## CsSrLa3Te10 [I4mm], no spin
rev-vdW-DF2 results
theoretical density: 6.21 g/cm³
N(E_F): 0.355 per eV per atom

## S2Zr9 [P2_1/c], wavelength: 633, thickness: 10
PBEsol, for the best-conducting or the mean polarisation results
energy of the first plasmon for the polarisation of highest conductivity or averaged over polarisations: 17.87 eV

## CuGaS4Zn2 [P222_1]
Boltzmann equation in r2SCAN results
highest-to-lowest directional ratio of lattice thermal conductivity κ_l at 300 K obtained by solving the BTE with r2SCAN force constants: 1.04
300 K lattice thermal conductivity (LTC) in the lowest-κ direction from r2SCAN Boltzmann transport calculations: 14.42 W/m·K
average relative linewidth ⟨Γ/ω⟩ at 300 K from the r2SCAN phonon Boltzmann equation: 2.12 %
lattice thermal conductivity (κ_xx + κ_yy + κ_zz)/3 at 300 K in r2SCAN: 14.7 W/m·K

## AlGeW [P3_212]
DFT (PBEsol) results
G: 123 GPa
E: 302 GPa

## BY [P6_3/mmc]
r2SCAN+rVV10 results
remark: the magnetic order is undecided
maximum atomic magnetic moment μ_max: 0.02 μ_B
saturation magnetic polarisation J_s: 0.02 T
magnitude of the spin polarisation of the Fermi-level density of states: 9 %

## Cu4MgNb2Te8 [C2]
HSE06 hybrid DFT results
calculated smallest valence-to-conduction band separation at the same k-point: 1.42 eV

## Sr2LaY2Se4I2 [P3m1]
r2SCAN+rVV10 results
polarization-dependent reflectance difference (555 nm): 4 points

## CaO2Sr [P4/mmm]
DD-r2SCANH with spin-orbit coupling results
excess of the smallest direct bandgap over the fundamental bandgap at the DD-r2SCANH level: 0.00 eV

## AgCs2 [P2_1/m], spin-orbit: if heavy
anisotropic Eliashberg theory in r2SCAN results
anisotropic Eliashberg T_c (r2SCAN, with any spin-orbit correction): 0.0 K

## N4NbOTaZr [Cmc2_1]
SCAN results
volume: 13.2 A^3/atom

## Li2RuSi3 [P6_3/mmc], spin-orbit: if heavy
linear response in r2SCAN results
electron-phonon mass enhancement parameter λ: 1.33

## Li2MgO4Ti [Pmn2_1]
r2SCAN meta-GGA results
max. k_t²: 22.8 %
largest d_33 over all crystal orientations: 30.2 pC/N
maximum longitudinal piezoelectric stress coefficient: 1.34 C/m²
largest transverse piezoelectric stress coefficient e31,f of a film clamped in plane: 1.50 C/m²
piezoelectric voltage coefficient g_33 along the direction of its maximum: 256.4 mV m/N
maximum piezoelectric energy-harvesting FOM (e31,f)²/(ε_0ε_r): 25.5 GPa

## orthorhombic GeS [Pnma]
Boltzmann transport with scattering in proportion to the density of states (r2SCAN's bands fitted to HSE06's, with spin-orbit coupling) results
Seebeck coefficient α with DOS-proportional scattering at an n-type doping level of 10²¹ cm⁻³ and 600 K: -65 μV/K
thermoelectric power for 10²¹ holes/cm³ at 600 K assuming a relaxation time inversely proportional to the density of states: 57 μV/K

## ZrTi3N3 [C2/m], (102) surface
r2SCAN meta-GGA results
work function Φ: 2.96 eV

## IrOs2Te6 [Pbca]
r2SCAN meta-GGA results
volume: 22.4 A^3/atom

## InPt2Te3 [P-3m1]
r2SCAN+rVV10 results
E_f: -0.48 eV/atom